{"formula": "Mg2Cd3Se2Te3", "sg": "Imm2", "case": "(100) surface, 4.5 Å film", "xc": "r2SCAN", "electron affinity [eV]": 3.4}
{"formula": "Fr2SnI4", "sg": "I4/mmm", "case": "(001) surface, 9.6 Å film", "xc": "HSE06", "electron affinity [eV]": 3.0}
{"formula": "orthorhombic ordered In0.5Ga0.5Se", "sg": "Imm2, no. 44", "case": "two-dimensional structure, 2 layers", "xc": "r2SCAN-L", "electron affinity [eV]": 4.2}
{"formula": "monoclinic Al2 As1 In1 P2", "sg": "Cm, no. 8", "case": "(010) face, 8.0 Å film", "xc": "MVS", "electron affinity [eV]": 4.1}
{"formula": "Rb2MgCl2Br2", "sg": "I4/mmm", "case": "(100) surface, 12.5 Å film", "xc": "PBEsol+D3(BJ)", "electron affinity [eV]": 2.1}
{"formula": "tetragonal Ag1 Cl5 K4", "sg": "I4, no. 79", "case": "(100) face, 14.3 Å film", "xc": "sX-LDA", "electron affinity [eV]": 2.2}
{"formula": "orthorhombic Al2 As2 Ga1 Sb1", "sg": "Imm2, no. 44", "case": "(010) face, 6.2 Å film", "xc": "r2SCAN+D3(BJ)-ATM", "electron affinity [eV]": 4.7}
{"formula": "CdSnSb2", "sg": "I-42d", "case": "(110) surface, 9.2 Å film", "xc": "LDA", "electron affinity [eV]": 4.5}
{"formula": "Pb4SnSe2Te3", "sg": "Cm", "case": "(010) surface, 4.4 Å film", "xc": "r2SCAN+rVV10", "electron affinity [eV]": 3.4}
{"formula": "tetragonal O4 Ti1 V1", "sg": "I4_1md, no. 109", "case": "(110) face, 11.4 Å film", "xc": "HISS", "electron affinity [eV]": 5.1}
{"formula": "In5PAs4", "sg": "Imm2", "case": "(100) surface, 4.3 Å film", "xc": "MS0", "electron affinity [eV]": 3.5}
{"formula": "tetragonal Ag1 As1 O4 Zn1", "sg": "I-4, no. 82", "case": "(100) face, 7.5 Å film", "xc": "r2SCAN+rVV10", "electron affinity [eV]": 5.2}
{"formula": "Fr2NiCl6", "sg": "Fm-3m", "case": "(110) surface, 7.3 Å film", "xc": "HSE06", "electron affinity [eV]": 5.3}
{"formula": "SrRuSb2", "sg": "P4/nmm", "case": "(100) surface, 4.4 Å film", "xc": "r2SCAN", "electron affinity [eV]": 4.0}
{"formula": "orthorhombic Ga2 S3", "sg": "Cmc2_1, no. 36", "case": "two-dimensional structure, 2 layers", "xc": "rVV10", "electron affinity [eV]": 5.3}
{"formula": "monoclinic In2 S2 Se1", "sg": "C2/c, no. 15", "case": "(001) face, 8.9 Å film", "xc": "PBEsol", "electron affinity [eV]": 4.8}
{"formula": "Ag1 Cs2 I6 La1", "case": "(10-10) surface slab, about 7 Å thick", "xc": "HSEsol", "electron affinity [eV]": 2.2}
{"formula": "rhombohedral H1 Nb1 S2", "sg": "R3m, no. 160", "case": "two-dimensional structure, 4 layers", "xc": "rev-vdW-DF2", "remark": "doubtful", "electron affinity [eV]": 4.6}
{"formula": "tetragonal Hg1 Sb2", "sg": "I4_1/amd, no. 141", "case": "(110) face, 4.1 Å film", "xc": "r2SCAN+SOC", "electron affinity [eV]": 3.6}
{"formula": "triclinic C1 Ni1 O5", "sg": "P1, no. 1", "case": "two-dimensional structure, 1 layer", "xc": "HSE06", "remark": "doubtful: the run may have ended in a false, metastable or unconverged electronic or spin state", "electron affinity [eV]": 4.8}
{"formula": "ReSTe", "sg": "P-1", "case": "sheet, 2 layers", "xc": "rVV10", "electron affinity [eV]": 4.3}
{"formula": "hexagonal As1 Au1 Ca1", "sg": "P6_3mc, no. 186", "case": "(11-20) face, 6.6 Å film", "xc": "HISS", "electron affinity [eV]": 2.9}
{"formula": "LiTlZnSe2", "sg": "C2/m", "case": "(010) surface, 8.3 Å film", "xc": "HSE06", "electron affinity [eV]": 2.7}
{"formula": "orthorhombic F1 H4 K5", "sg": "Immm, no. 71", "case": "(100) face, 7.8 Å film", "xc": "PBEsol", "electron affinity [eV]": 0.8}